Simulation summary

compound & symmetry & case & functional & remark & result & measured \\
\hline
β-cristobalite SiO$_2$ (110) surface & #122 & 5.3 Å thick film & HSEsol & - & electron affinity 2.87 eV & SiO2 (amorphous): electron affinity 0.9 eV (300 K, approximate) \\
ordered Si$_{0.75}$Ge$_{2.25}$N$_4$ & #1 & - & PW91 & doubtful: it includes the strain energy of another functional's geometry & ΔH$_f$ -0.33 eV atom⁻¹ & - \\
Ba$_3$SrCa$_2$Mo$_2$O$_{12}$ & #115 & - & r2SCAN meta-GGA & - & atomic volume 14.7 Å³ per atom & - \\
SiGe & Cm & - & DFT (PBE) & - & unit cell dimension a 17.29 Å; lattice parameter b 3.972 Å; cell parameter along the c axis 7.935 Å & - \\
Mg$_2$ZnO$_3$ (001) surface & #71 & 13.6 Å thick film & SevenNet-0 (machine-learned potential) & - & surface energy 1.98 J/m^2 & - \\
Bi3SbTe6 & - & neutral Bi vacancy (site 1 of 3) in a sheet, 20-atom cell, from the pure elements & r2SCAN meta-GGA & doubtful: it includes the strain energy of another functional's geometry & energy of formation 2.18 eV & - \\
PdPb$_2$Sn$_2$ & #13 & - & DFT (PBE) & - & closest atom–atom distance 2.797 Å & - \\
WMoSe$_3$Te & #31 & 2D slab, 2 ML & optB88-vdW & doubtful & direction-averaged hole mass m$_h$ (harmonic mean) 0.602 mₑ & - \\